Simulation summary

- bare Pnma-NiSi(010) (shortest cell edge along b), surface Ni atom (bonded to 4 Si, and to 2 C of the adsorbate; 0.2 Å above the adsorbate-free surface's top heavy atom) beside intact adsorbed CoCp(CO)2, coverage 0.89 per nm²: r2SCAN ΔSCF on r2SCAN+rVV10 geometries (remark: its lab check passed, but had no case like this; the thin slab distorts; the surface is metastable, as it has a lower form; partly dissociated, with a bond stretched by over 18%; a bond of the surface opens) Ni 2p3/2 BE shift from the substrate signal -0.64 eV, initial-state contribution to the Ni 2p3/2 core-level shift relative to the substrate peak -0.59 eV, core-hole screening contribution to the Ni 2p3/2 BE shift relative to the substrate signal -0.05 eV